Simulation summary

MACE-MPA-0+D3(BJ) (machine-learned potential) run on Hg1 O4 Sr2 Zn1 (space group P2/m) finished: energy relative to the composition-weighted average of SrZnO2 and SrHgO2 in their R-3m forms = 0.220 meV per atom
SG4 run on Hg3 O8 Sr4 Zn1 (space group R-3m) finished: energy relative to the composition-weighted average of SrZnO2 and SrHgO2 in their R-3m forms = 6.015 meV per atom